DFT (r2SCAN) predicts that C15 Rh2Yb has a σ_abs/V for a small spherical nanoparticle in water at λ = 400–700 nm of 16 μm²/μm³ and a σ_abs/V for a small spherical nanoparticle in water at λ = 700–1350 nm of 2.9 μm²/μm³. DFT (r2SCAN) predicts that AlAuTa (I4mm) has a σ_abs/V for a small spherical nanoparticle in water at λ = 400–700 nm of 12 μm²/μm³ and a σ_abs/V for a small spherical nanoparticle in water at λ = 700–1350 nm of 4.2 μm²/μm³. DFT (r2SCAN) gives AuRhY2 (P4/mmm) a σ_abs/V for a small spherical nanoparticle in water at λ = 400–700 nm of 27 μm²/μm³ and a σ_abs/V for a small spherical nanoparticle in water at λ = 700–1350 nm of 7.0 μm²/μm³. DFT (r2SCAN) gives Rh4BeSi2 (P4/mmm) a σ_abs/V for a small spherical nanoparticle in water at λ = 400–700 nm of 19 μm²/μm³ and a σ_abs/V for a small spherical nanoparticle in water at λ = 700–1350 nm of 7.4 μm²/μm³. DFT (r2SCAN) predicts that Sc6PN2S3 (C2/m) has a σ_abs/V for a small spherical nanoparticle in water at λ = 400–700 nm of 15 μm²/μm³ and a σ_abs/V for a small spherical nanoparticle in water at λ = 700–1350 nm of 17 μm²/μm³. DFT (r2SCAN) predicts that Ca6Ag5Al (Immm) has a σ_abs/V for a small spherical nanoparticle in water at λ = 400–700 nm of 42 μm²/μm³ and a σ_abs/V for a small spherical nanoparticle in water at λ = 700–1350 nm of 5.5 μm²/μm³. DFT (r2SCAN) predicts that Pt5SrAs2 (Immm) has a σ_abs/V for a small spherical nanoparticle in water at λ = 400–700 nm of 18 μm²/μm³ and a σ_abs/V for a small spherical nanoparticle in water at λ = 700–1350 nm of 6.6 μm²/μm³. DFT (r2SCAN) gives Mn2VNb (Fm-3m) a σ_abs/V for a small spherical nanoparticle in water at λ = 400–700 nm of 11 μm²/μm³ and a σ_abs/V for a small spherical nanoparticle in water at λ = 700–1350 nm of 5.9 μm²/μm³.